SiH$_{3}$* → SiH$_{2}$* + H* on W(110) was studied in rev-vdW-DF2 (remark: not checked against measurements), where its reaction energy with each species adsorbed separately equals -0.38 eV.
Within r²SCAN+rVV10, the reaction H* + H* → H2(g) (recombinative desorption) at the two atoms of one dimer (Si-H and Si-H) on otherwise clean Si(001)-2×1 with one Sb atom occupying the closest equivalent top site that is not bonded to the site (2.36 nm² cell) (remark: not checked against measurements) is found to have an E$_{rxn}$ to fully separated products of 2.13 eV, an energy change of reaction up to the adsorbed products of 2.09 eV and a product desorption energy of 0.04 eV.
Within ωB97M-V//r²SCAN+rVV10, the reaction O-H* + HfCl4 → O-HfCl3* + HCl at a full inhibitor layer of hexanethiol (bound by HexSH + OH* → C6H13S* + H2O; 4.2 per nm²) on amorphous HfO2 with 6.7 OH per nm² (1.19 nm² cell) (remark: not checked against measurements; one patch of a glass that a learned potential made; the separated products may be too high) is found to have a net reaction energy with reactants and products at infinite separation of 0.19 eV.
the reaction IrCp(CO)2* + O* → IrCp(CO)* + CO2* on Ir(211) was studied in rev-vdW-DF2 (remark: this method puts whole depositions too far uphill; a pose with a barely broken bond is lower), where its reaction energy with each species adsorbed separately equals 0.54 eV.
Within RPBE//rev-vdW-DF2, the reaction Al(CH3CH(CH2)CH3)(N(CH3)2)* → Al(CH3CH(CH2)CH3)* + N(CH3)2* on Al-terminated Al3Ta(110) (remark: this method puts whole depositions too far uphill) is found to have a reaction energy with each species adsorbed separately of 0.40 eV.
Within r²SCAN+rVV10//rev-vdW-DF2, the reaction HCO* → CO* + H* on Rh(111) (remark: not checked against measurements; the slab's lower magnetic state isn't used) is found to have a reaction energy with each species adsorbed separately of -1.15 eV.
The reaction [C4H9S]* + MoO2Cl2 → Cl* + [C4H9S]MoO2Cl* at a full inhibitor layer of butanethiol (bound by BuSH → C4H9S* + ½ H2; 5.7 per nm²) on bare Ru(0001) slab (1.57 nm² cell) was studied in r²SCAN+rVV10 (remark: not checked against measurements), where its reaction energy with the products still adsorbed, referenced to the separated reactants equals -1.22 eV.
Al(CH$_{3}$CH(CH$_{2}$)CH$_{3}$)* → Al* + CH$_{3}$CH(CH$_{2}$)CH$_{3}$* on Al/Ni-terminated NiAl(110) was studied in optB88-vdW//rev-vdW-DF2 (remark: this method puts whole depositions too far uphill), where its reaction energy with each species adsorbed separately equals 1.27 eV.
Within optB88-vdW//rev-vdW-DF2, dissociation of adsorbed Al(CH$_{3}$)F$_{2}$ into adsorbed Al(CH$_{3}$)F and an adsorbed F atom on Al-terminated γ-TiAl(110) (remark: this method puts whole depositions too far uphill) is found to have a reaction energy with each species adsorbed separately of 0.45 eV.
the reaction CoCp2* → Co(cyclo[CCHCHCHCH])(Cp)* + H* on Co(0001) was studied in r²SCAN+rVV10//rev-vdW-DF2 (remark: this method puts whole depositions too far uphill; its magnetic state may differ from rev-vdW-DF2's), where its reaction energy with each species adsorbed separately equals -1.80 eV.
Within r²SCAN+rVV10, the reaction O-H* + BuCN → O-(BuCN·H)* (BuCN = pentanenitrile) on a-SiO$_{2}$ (4.1 OH/nm²) (1.45 nm² cell) (remark: not checked against measurements; one patch of a glass that a learned potential made; the slab has a lower form) is found to have a reaction energy with the products still adsorbed, referenced to the separated reactants of -0.51 eV.
Within optB88-vdW//rev-vdW-DF2, SiH$_{2}$SiH$_{2}$(ads) → 2 SiH$_{2}$(ads) on Mo$_{5}$Si$_{3}$(110) with Si termination (remark: not checked against measurements) is found to have a reaction energy with each species adsorbed separately of -0.13 eV.
Within optB88-vdW//rev-vdW-DF2, splitting of chemisorbed CH$_{3}$CHCH$_{3}$ into adsorbed CH$_{3}$CCH$_{3}$ and a hydrogen adatom on Al-terminated Al$_{3}$Ti(110) (remark: not checked against measurements) is found to have a reaction energy with each species adsorbed separately of 0.44 eV.
the reaction Al(hfac)(CH3)* → Al(hfac)* + CH3* on Cu(111) (hfac: hexafluoroacetylacetonate) was studied in r²SCAN+rVV10//rev-vdW-DF2 (remark: this method puts whole depositions too far uphill), where its reaction energy with each species adsorbed separately equals 0.65 eV.
The reaction pyridine → C5H5N(H)* (in which the surface's O-H bond parts, with what it took from the surface in brackets) on a-Ta$_{2}$O$_{5}$ (4.7 OH/nm²) (1.27 nm² cell) was studied in r²SCAN+rVV10 (remark: not checked against measurements; one patch of a glass that a learned potential made; the product isn't quite the equation's; the slab has a lower form), where its reaction energy with the products still adsorbed, referenced to the separated reactants equals -1.20 eV.
Within HSE06-D3(BJ)//r²SCAN+rVV10, the reaction CH3S* + H* → MeSH at a full inhibitor layer of methanethiol (bound by MeSH + OH* → CH3S* + H2O; 4.5 per nm²) on amorphous Al2O3 with 7.2 OH per nm² (1.11 nm² cell) (remark: r2SCAN+rVV10 missed its lab check on layers' densities and losses; one patch of a glass that a learned potential made; the slab has a lower form) is found to have a ΔE$_{r}$ (products adsorbed on the surface) of 0.76 eV, an E$_{rxn}$, separated final state of 1.89 eV and a by-product desorption energy of 1.13 eV.